{"compound": "potassium tetrachloroplatinate(II) (K2PtCl4)", "space_group": "#123", "system": "neutral Cl vacancy, 28-atom cell, from the pure elements", "method": "MACE-MPA-0 (machine-learned potential)", "E_form [eV]": 2.6}
{"compound": "ScVSi4", "system": "(110) film, about 8 Å thick (on the ordered crystal's own axes), with La for the outermost Sc", "method": "LDA", "remark": "doubtful: the cells may differ in a second way, such as a distortion that only some of them made, so their differences needn't come from the stated change", "density of electronic states g(E) within roughly 0.2 eV on either side of the Fermi level [states/eV per atom]": 0.694, "largest local spin magnetic moment μ_spin [μB]": 0.000}